Relaxed structures from a DFT study of perovskite CaTiO3 with 1 Y for Ti and 1 interstitial H in 8 formula units; lowest arrangement found, stress-free

They can include metastable forms, forms that only their symmetry keeps from distorting, and reference structures, such as a clean host or a free molecule. Many lattices were held, and may come from another functional. Learned potentials proposed many of the starting structures, and made any amorphous part.

A crystal, started in the perovskite structure (8 Ca, 1 H, 24 O, 7 Ti and 1 Y atoms), relaxed in PBEsol with the lattice free:
41
Lattice="7.7386 -0.0055 -0.0095 -0.0054 7.681 0.1201 -0.0095 0.1206 7.7729" pbc="T T T"
O 2.245 6.268 0.203
Ca 3.927 4.059 0.264
Ca 3.895 0.124 0.399
O 3.907 2.163 1.602
O 1.678 3.887 1.597
O 6.089 3.864 1.621
O 7.69 6.144 1.699
Ti 1.97 5.721 1.99
Ti 5.866 5.743 2.034
Ti 2.001 1.947 2.12
Ti 5.811 1.96 2.054
O 5.549 0.051 2.21
O 3.87 5.461 2.223
O 2.246 0.1 2.325
O 0.018 1.807 2.329
Ca 0.007 3.787 3.703
Ca 7.709 7.451 3.68
O 1.473 5.514 3.793
Ca 3.985 0.291 3.942
O 5.479 2.263 3.876
O 2.331 2.375 3.888
O 6.164 5.483 3.854
Ca 3.973 4.086 4.122
O 4.013 6.09 5.313
O 1.303 0.351 5.416
H 0.2 1.494 5.391
O 6.201 0.098 5.466
O 7.689 2.455 5.599
Y 1.92 5.927 5.885
Ti 2.135 2.005 6.024
Ti 5.707 2.05 5.974
Ti 5.793 5.982 5.979
O 3.891 1.411 6.095
O 2.405 3.809 6.245
O 5.373 3.836 6.15
O 7.565 5.498 6.37
Ca 0.012 7.682 7.719
O 1.649 1.713 7.787
O 6.13 1.73 7.757
Ca 0.014 3.68 7.763
O 5.375 6.201 7.804

A crystal, started in the perovskite structure (8 Ca, 1 H, 24 O, 7 Ti and 1 Y atoms), relaxed in r2SCAN+rVV10 with the lattice free:
41
Lattice="7.7524 -0.0065 -0.0081 -0.0063 7.6936 0.1128 -0.0081 0.1133 7.7803" pbc="T T T"
O 2.247 6.266 0.2
Ca 3.917 4.068 0.26
Ca 3.895 0.121 0.392
O 3.902 2.16 1.611
O 1.681 3.892 1.591
O 6.08 3.869 1.63
O 7.698 6.137 1.698
Ti 1.958 5.733 1.986
Ti 5.861 5.755 2.035
Ti 1.99 1.951 2.113
Ti 5.809 1.963 2.055
O 5.557 0.049 2.214
O 3.872 5.483 2.227
O 2.226 0.097 2.326
O 0.004 1.811 2.323
Ca -0.007 3.794 3.709
Ca 7.719 7.465 3.683
O 1.484 5.508 3.79
Ca 3.968 0.277 3.94
O 5.482 2.261 3.882
O 2.31 2.377 3.885
O 6.165 5.495 3.858
Ca 3.958 4.086 4.116
O 4.016 6.095 5.325
O 1.323 0.339 5.416
H 0.155 1.519 5.384
O 6.211 0.093 5.478
O 7.693 2.455 5.611
Y 1.915 5.922 5.888
Ti 2.122 1.995 6.024
Ti 5.694 2.048 5.978
Ti 5.796 5.985 5.974
O 3.886 1.407 6.095
O 2.399 3.798 6.247
O 5.37 3.833 6.156
O 7.567 5.493 6.362
Ca -0.007 7.688 7.723
O 1.642 1.703 7.792
O 6.12 1.727 7.765
Ca -0.001 3.687 7.775
O 5.388 6.204 7.807

A crystal, started in the perovskite structure (8 Ca, 1 H, 24 O, 7 Ti and 1 Y atoms), relaxed in LDA with the lattice free:
41
Lattice="7.6629 -0.004 -0.0079 -0.0038 7.6027 0.1245 -0.0079 0.1255 7.6696" pbc="T T T"
O 1.63 1.568 0.028
O 2.23 6.215 0.205
Ca 3.873 4.031 0.269
Ca 3.849 0.133 0.389
O 3.861 2.143 1.589
O 1.651 3.84 1.577
O 6.033 3.824 1.605
O 7.613 6.085 1.68
Ti 5.746 1.947 1.999
Ti 1.928 5.678 1.97
Ti 5.782 5.697 2.001
Ti 1.957 1.927 2.077
O 5.484 0.046 2.191
O 3.828 5.397 2.208
O 2.219 0.086 2.305
O 0.012 1.779 2.31
Ca 7.645 3.739 3.638
Ca 7.609 7.371 3.636
O 5.418 2.252 3.842
O 1.431 5.443 3.753
O 6.099 5.428 3.83
Ca 3.934 0.316 3.886
O 2.306 2.347 3.856
Ca 3.917 4.048 4.074
O 3.962 6.046 5.233
O 1.25 0.356 5.344
H 0.209 1.465 5.321
O 6.133 0.108 5.394
O 7.612 2.44 5.534
Y 1.892 5.88 5.809
Ti 2.106 1.999 5.929
Ti 5.649 2.036 5.868
Ti 5.729 5.908 5.882
O 3.845 1.399 6.017
O 5.308 3.819 6.079
O 2.38 3.782 6.181
O 7.485 5.453 6.316
Ca -0.01 7.604 7.605
O 6.064 1.717 7.669
Ca 0.01 3.638 7.653
O 5.309 6.146 7.717
